First-principles data

Calculations on Cs1 Se3 V1 (space group C2221) with r2SCAN yield an E_form of -1.03 eV/atom.

With r2SCAN+D3(BJ), we obtain for Pd3 Pt1 Si4 Ti2 Zr2 (space group Fmm2) an E_form of -0.84 eV/atom.